Computed values

Crystal	Space group	System	Method	r_min(Pt–N), charge state q = +3 [Å]	Distance of the Pt atom from the lattice site, charge +3 [Å]	r_min(Pt–N), charge state q = +2 [Å]	Distance of the Pt atom from the lattice site, charge +2 [Å]	r_min(Pt–N), charge state q = +1 [Å]	Distance of the Pt atom from the lattice site, charge +1 [Å]
Al7BN8	Cm	Pt on Al's site, an ordered alloy, on the 4b site with 4 N neighbours at a mean 1.90 Å	DD-RSH-CAM	2.03	0.34	1.99	0.49	2.06	0.48